Calculated properties

At the r2SCAN+U level, Ni$_6$CuCa$_2$LiO$_{16}$ (space group P1) shows a ρ of 4.11 g/cm^3 and a signed distance to the hull of all other phases (positive above) of 93 meV/atom.
According to DFT-r2SCAN, LaFeGeO5 (space group C2/c) has a ρ of 5.68 g/cm^3, a signed distance to the hull of all other phases (positive above) of 21 meV/atom and a cohesive energy of 5.77 eV atom⁻¹.
According to r2SCAN+U, Ni$_4$AgO$_5$ (space group C2/m) has a ρ of 7.17 g/cm^3 and a signed distance to the hull of all other phases (positive above) of 33 meV/atom.
According to DFT-r2SCAN, ordered Sn$_{0.7}$Ge$_{0.3}$ (space group Imm2) has a ρ of 5.55 g/cm^3, a signed distance to the hull of all other phases (positive above) of 33 meV/atom, a cohesive energy of 3.41 eV atom⁻¹ and a D(E$_F$) of 0.02 per eV per atom.
According to r2SCAN+rVV10, AuSb2O6 (space group C2/m) has a ρ of 7.64 g/cm^3 and a cohesive energy of 4.07 eV atom⁻¹.
At the DFT-r2SCAN level, NbMnS$_2$ (space group R3m) shows a ρ of 5.17 g/cm^3, a signed distance to the hull of all other phases (positive above) of 133 meV/atom, a cohesive energy of 4.90 eV atom⁻¹ and a D(E$_F$) of 0.11 per eV per atom.
At the DFT-r2SCAN level, Sn$_2$Au$_7$C (space group P$\bar{3}$1m) shows a ρ of 14.27 g/cm^3, a signed distance to the hull of all other phases (positive above) of 507 meV/atom, a cohesive energy of 3.35 eV atom⁻¹ and a D(E$_F$) of 0.32 per eV per atom.
According to DFT-r2SCAN, MoCu$_3$O$_3$ (space group Pmm2) has a ρ of 6.30 g/cm^3, a signed distance to the hull of all other phases (positive above) of 53 meV/atom, a cohesive energy of 4.83 eV atom⁻¹ and a D(E$_F$) of 0.20 per eV per atom.
According to DFT-r2SCAN, NaWSi2 (space group Cmcm) has a ρ of 6.04 g/cm^3, a signed distance to the hull of all other phases (positive above) of 317 meV/atom, a cohesive energy of 4.51 eV atom⁻¹ and a D(E$_F$) of 0.27 per eV per atom.
At the DFT-r2SCAN level, Sr4ZnO5 (space group P-3m1) shows a ρ of 4.68 g/cm^3, a signed distance to the hull of all other phases (positive above) of 129 meV/atom and a cohesive energy of 4.87 eV atom⁻¹.
At the r2SCAN+rVV10 level, GaHoBr$_6$ (space group P$\bar{1}$) shows a ρ of 4.58 g/cm^3 and a signed distance to the hull of all other phases (positive above) of 24 meV/atom.
According to DFT-r2SCAN, Ru$_2$Ni$_2$La$_2$PbBaO$_{12}$ (space group R$\bar{3}$) has a ρ of 7.63 g/cm^3, a signed distance to the hull of all other phases (positive above) of 12 meV/atom and a cohesive energy of 5.52 eV atom⁻¹.
According to r2SCAN+rVV10, CdZn2TeSe2 (space group Cc) has a ρ of 5.62 g/cm^3 and a cohesive energy of 2.78 eV atom⁻¹.
According to DFT-r2SCAN, Al$_3$RuFe$_2$ (space group P4/mmm) (NM calculation) has a ρ of 6.71 g/cm^3, a cohesive energy of 4.67 eV atom⁻¹ and a D(E$_F$) of 1.176 per eV per atom.
According to DFT-r2SCAN, PtSrSe$_2$ (space group Immm) has a ρ of 7.63 g/cm^3, a signed distance to the hull of all other phases (positive above) of 213 meV/atom and a cohesive energy of 4.31 eV atom⁻¹.
According to vdW-DF3-opt2, ScRb$_2$SbSe$_4$ (space group R$\bar{3}$m) has a ρ of 4.73 g/cm^3 and a signed distance to the hull of all other phases (positive above) of 11 meV/atom.